Simulation summary

Crystal & Space group & Theory & Calculated energy band gap [eV] \\
\hline
SrBeGeO4 & I-4 & r2SCAN meta-GGA & 5.09 \\
ScInW2O8 & P-3m1 & HSE06 hybrid DFT & 4.34 \\
CoGaCr2O6 & R3 & r2SCAN+U & 1.99 \\
Li6CuB4O10 & P-1 & HSE06 hybrid DFT & 4.30 \\
LiCa2C3H & P4/mbm & HSE06 hybrid DFT & 1.99 \\
GdZnSbO & P4/nmm & r2SCAN meta-GGA & 0.61 \\
Sr2Ag2BiAs & P-6m2 & HSE06 hybrid DFT & 0.00 \\
NiIrGa & P3m1 & r2SCAN meta-GGA & 0.00 \\
LaYMn4Ge4 & P4/mmm & r2SCAN meta-GGA & 0.00 \\
RbMgMnBr5 & C2/c & HSE06 hybrid DFT & 4.83 \\
SrMgBiH & P4/nmm & HSE06 hybrid DFT & 0.90 \\
NaHgBr3 & P-1 & HSE06 hybrid DFT & 3.15 \\